Simulation summary

Na2CuAsS4 (I-42m) by DFT (PBEsol) (remark: doubtful: the cell is unstable against strain in DFT) → elastic stiffness constant C11 53.13 GPa, elastic stiffness constant C12 42.10 GPa, elastic stiffness constant C13 30.28 GPa, elastic stiffness constant C33 76.97 GPa, elastic stiffness constant C44 -6.19 GPa